Computed values

| Formula | Symmetry | System | Functional | Remark | Result |
|---|---|---|---|---|---|
| β-phase Si₃N₄ (0001) surface with areal densities of 6.0 NH₂/nm² and 6.0 NH/nm² | - | band of the scissor of NH2 bonded to Si (one mode per cell) at the reacting site before the step N-MoCl4* + NH3 → N-MoCl3(NH2)* + HCl (earlier: MoCl5 binds at N-H and loses Cl as HCl; one surface proton had also moved), A_cell = 1.5 nm² | rev-vdW-DF2 | such values missed their lab check in r2SCAN+rVV10 | harmonic frequency ω 1490 cm-1 |
| otherwise H-covered Si(001)-2×1 | - | band of the umbrella of GeH3 bonded to Ge (one mode per cell) at the reacting site after the step GeH4(g) → GeH3* + H* (at the two atoms of one dimer (bare Ge and bare Ge)), 2.4 nm² cell | rev-vdW-DF2 | the product may have lower forms | harmonic frequency ω 742 cm-1 |
| hydroxylated α-Al₂O₃(0001) slab bearing 15.3 bridging OH per square nanometer of surface | - | loss peak (mostly the O-H stretch of weakly hydrogen-bonded OH bonded to two Al) in the infrared difference spectrum (after less before, reacting groups only, field normal to the surface, 20 cm-1 line width) of the step O-HfCl3* + H2O → O-HfCl2(OH)* + HCl (earlier: HfCl4 binds at O-H and loses Cl as HCl), A_cell = 1.4 nm² | r²SCAN+rVV10 | such values missed their lab check in r2SCAN+rVV10; the product may have lower forms | harmonic frequency ω 3738 cm-1 |
| Ge(100)-(2×1) with the dangling bond of each dimer atom saturated by H | - | gain peak (mostly the rock of CH3 bonded to N; the 2nd highest in wavenumber of 3 such) in the infrared difference spectrum (after less before, reacting groups only, field normal to the surface, 20 cm-1 line width) of the step Ge-H* + Hf(NMe2)4 → Ge-Hf(NMe2)3* + HNMe2, A_cell = 1.3 nm² | r²SCAN+rVV10 | the product may have lower forms | harmonic frequency ω 1150 cm-1 |
| wurtzite GaN | P63mc | Li on Ga's site next to interstitial Li, charge -1, Cs symmetry, local vibrational mode: the highest of 9 found about its light atoms | PBEsol at r²SCAN's lattice | further local modes may be missing | harmonic frequency ω 786 cm-1 |
| hydroxylated MgO(111), with 13.1 bridging OH per nm² | - | band of the O-H stretch of OH bonded to three Mg (12 modes per cell), A_cell = 0.9 nm² | rev-vdW-DF2 | such values missed their lab check in r2SCAN+rVV10 | intensity-weighted ⟨ν̃_harm⟩ 3781 cm-1 |
| amorphous SiO2 with 4.1 OH per nm² | - | band of the Si-O stretch of OH bonded to Si (mixed with the motion of the slab's own bonds; the lower in wavenumber of 2 such; one mode per cell) at the reacting site before the step O-H* + SiHCl3 → O-SiHCl2* + HCl, 1.5 nm² cell | rev-vdW-DF2 | such values missed their lab check in r2SCAN+rVV10; one small patch, and a learned potential made the glass; less sure, as it couples to atoms that were held | harmonic frequency ω 897 cm-1 |
| OH-covered monoclinic HfO₂(1̄11) (2.3 terminal OH nm⁻², 2.3 bridging OH nm⁻²) | - | band of the Hf-Cl stretch of Cl bonded to Hf (one mode per cell) at the reacting site after the step O-H* + O-HfCl3* → (O)2HfCl2* + HCl (earlier: HfCl4 binds at O-H and loses Cl as HCl), A_cell = 1.3 nm² | rev-vdW-DF2 | such values missed their lab check in r2SCAN+rVV10; the product may have lower forms | harmonic frequency ω 365 cm-1 |
| gaseous SnBr3⁺ | - | singlet, cation of: tin tribromide | ωB97X-D3(BJ) | - | harmonic frequency 1 of 6 (lowest to highest) 70 cm-1; harmonic frequency 2 of 6 (lowest to highest) 72 cm-1; harmonic frequency 3 of 6 (lowest to highest) 86 cm-1; harmonic frequency 4 of 6 (lowest to highest) 252 cm-1; harmonic frequency 5 of 6 (lowest to highest) 347 cm-1; harmonic frequency 6 of 6 (lowest to highest) 348 cm-1 |
| a-InGaZnO₄ with 6.9 surface OH sites per nm² | - | band of the Ga-O stretch of OH bonded to Ga (the higher in wavenumber of 2 such; one mode per cell), A_cell = 1.2 nm² | rev-vdW-DF2 | such values missed their lab check in r2SCAN+rVV10; one small patch, and a learned potential made the glass | harmonic frequency ω 640 cm-1 |
| 4H-SiC | - | Mg-for-Si substitution neighboring a C self-interstitial, 4H polytype, charge -2, Cs symmetry, local vibrational mode: the highest of 3, mainly a stretch of C-C | PBEsol at r²SCAN's lattice | - | harmonic frequency ω 1575 cm-1 |
| clean Si0.75Ge0.25(001)-2×1 | - | band of the Si-H stretch of SiH bonded to Ge and two Si (one mode per cell) at the reacting site after the step Si2H6(g) → Si2H5* + H* (at the two atoms of one dimer (bare Si and bare Si)), 2.4 nm² cell | r²SCAN+rVV10 | the product may have lower forms | harmonic frequency ω 2151 cm-1; Morse-estimated fundamental ν01 2071 cm-1; harmonic wavenumber after deuteration (H → D) 1547 cm-1 |
| gaseous GeH2Cl⁻ | - | singlet, anion of: chlorogermyl radical | ωB97X-D3(BJ) | - | harmonic frequency 1 of 6 (lowest to highest) 289 cm-1; harmonic frequency 2 of 6 (lowest to highest) 637 cm-1; harmonic frequency 3 of 6 (lowest to highest) 677 cm-1; harmonic frequency 4 of 6 (lowest to highest) 911 cm-1; harmonic frequency 5 of 6 (lowest to highest) 1820 cm-1; harmonic frequency 6 of 6 (lowest to highest) 1822 cm-1 |
| hydroxylated m-ZrO₂(1̄11) surface at a bridging OH coverage of 4.5 nm⁻² | - | band of the O-H stretch of weakly hydrogen-bonded OH bonded to two Zr (one mode per cell) at the reacting site after the step O-H* + MoO2Cl2 → O-MoO2Cl* + HCl, A_cell = 1.3 nm² | PBEsol | such values missed their lab check in r2SCAN+rVV10; the product may have lower forms | harmonic frequency ω 3533 cm-1 |
| bare (0001)-oriented Ru | - | band of the in-plane vibration of H bonded to three Ru (the lower in wavenumber of 2 such; one mode per cell) at the reacting site after the step aniline → NHPh* + H* (aniline dissociates at a bond to H), A_cell = 1.0 nm² | PBEsol | such values missed their lab check in r2SCAN+rVV10; the product may have lower forms | harmonic frequency ω 794 cm-1 |
| bixbyite In₂O₃ | #206 | F interstitial neighboring the H interstitial, charge 0, C1 symmetry, local vibrational mode: the 2nd highest of 6, a bend or wag of H across its bond to O | r2SCAN | - | harmonic frequency ω 978 cm-1; ¹⁸O-labelled mode wavenumber in the harmonic approximation (label replacing one ¹⁶O at 0.98 Å from the H of the defect) 976 cm-1 |
| h-BN | - | B-site vacancy neighboring the H interstitial, at the measured lattice, charge 0, Cs symmetry, local vibrational mode: the only one, mainly a stretch of N-H | PBEsol | - | harmonic frequency ω 3114 cm-1 |
| bare AlN(10-10) | - | band of the rock of CH3 bonded to Si (the 3rd highest in wavenumber of 3 such; one mode per cell) at the reacting site after the step SiMe3(NMe2) → SiMe3* + NMe2*, 0.9 nm² cell | r²SCAN+rVV10 | the product may have lower forms | harmonic frequency ω 785 cm-1 |